First-principles data

According to ωB97M-V/SMD//B3LYP-D4, acid hydrolysis of the Si–F bond in Si(OH)3-F by aqueous H3O⁺ (3 additional explicit H₂O, etchant at 1 mol L⁻¹, associative reaction path) (remark: this method missed its lab check; probably too high, as the hydronium must stay beside the bond) has a gas-phase electronic contribution to the activation free energy at 25 °C of 31.2 kJ mol⁻¹, a solvation part of ΔG_act (continuum model, T = 25 °C) of 9.3 kJ mol⁻¹, a zero-point correction to the Gibbs free energy barrier at 25 °C of 2.8 kJ mol⁻¹, a thermal enthalpy part of the Gibbs energy barrier at 25 °C of -4.5 kJ mol⁻¹ and an entropic component of the activation free energy (−TΔS, 25 °C) of 59.1 kJ mol⁻¹.

At the LDA on r2SCAN+rVV10 geometries level, a free-standing (001) film of 6 cation layers cut from polar orthorhombic (Pca21) Hf0.5Zr0.5O2 (polar axis c, Hf and Zr in alternate planes, with 2 × (O added as a peroxide) on each face per 26 Å² cell, faces named by its polarization as cut) (remark: not checked against measurements) shows an energy of the parent bulk crystal relative to the bulk monoclinic (P21/c) phase of 43.9 meV per cation.

At the r2SCAN+rVV10 level, the reaction Ru(PhEt)(Et-chd) → Ru(PhEt)* + Et-chd* (Ru(PhEt)(Et-chd) = (1-ethyl-1,4-cyclohexadiene)(ethylbenzene)ruthenium) at a full inhibitor layer of trimethoxy(propyl)silane (bound by Si(nPr)(OMe)3 → SiC5H13O2* + CH3O*; 1.7 per nm²), less one molecule per cell, on bare TiN(100) (1.78 nm² cell) (remark: not checked against measurements; from a constrained structure, not a true saddle; the top may be a constrained point on the way into the layer) shows a TS energy relative to separated reactants of 0.00 eV and an ETS(inhibited) − ETS(uninhibited), each at its best site of -0.11 eV.

According to ωB97M-V//r2SCAN+rVV10, the reaction Al(CH3)3(g) + H* → Al(CH3)2* + CH4(g) (exchange with a surface group; the molecule's C atom bonds to the surface group's H atom, and the rest of the molecule stays on the surface) at a surface P atom on H-covered GaP(001)-2×2 (one H on each dimer, 1.18 nm² cell) (remark: not checked against measurements) has an adsorption energy before reaction (negative if bound) of -1.06 eV, a reaction energy from separated reactants to separated products of -0.83 eV, an energy of reaction from isolated reactants to adsorbed products, before any product desorbs of -1.11 eV and an E_des of the gaseous product of 0.28 eV.

At the r2SCAN on r2SCAN+rVV10 geometries level, a Si atom (bonded to 4 Br) of intact adsorbed SiBr4 on bare RuAl (110) substrate (areal coverage of 1.00 per square nanometer) (remark: at best metastable, as a reacted form is lower) shows a Q_Bader of Si (ground state) of 2.46 e, a q_Bader(Si) with the core hole (hole charge included) of 1.06 e and an adsorbate Bader electron gain in the core-hole state (overstates charge transfer) of 1.07.

At the r²SCAN level, diffusion of the Si vacancy along the (110) twin boundary in MnP-type NiSi (remark: not checked against measurements) shows a defect formation energy at the boundary minus that of the same defect in bulk NiSi of -0.63 eV.

At the r2SCAN+rVV10//rev-vdW-DF2 level, Si3H8 on the Si-terminated (10-12) surface of TaSi2 precovered with 6.5 I/nm² (surface cell area 1.53 nm²) (remark: the search may have missed a lower arrangement of the layer; a rough estimate, and no saddle) shows an energy cost of forcing the molecule through the layer, with respect to the gas of 1.43 eV.

According to r2SCAN-D4/SMD//B3LYP-D4, the aqueous reaction H2O + Ti(OH)3(OTiF(OH)2) → TiF(OH)3 + Ti(OH)4 (undissociated molecules at 1 mol/L in pure water, no explicit solvent) (remark: checked against only a few measurements) has a reaction Gibbs energy ΔrG at 25 °C of 9.9 kJ mol⁻¹.